Computed values

CsPF$_6$ in R$\bar{3}$, No. 148
functional: r2SCAN
magnetization M: 0.00 Bohr magnetons per atom

Cs2TlGdTe4 in I-42m
functional: r2SCAN+rVV10
remark: the magnetic order is undecided
magnetization M: 0.88 Bohr magnetons per atom

thallium magnesium scandium sulfide TlMgScS$_3$ in P2/m, No. 10
functional: r2SCAN+rVV10
theoretical density: 4.83 g/cc
cohesive energy: 4.53 eV atom⁻¹

Zr2Nb5Rh6 in R-3m
functional: r2SCAN
formation energy from the elements: -0.54 eV atom⁻¹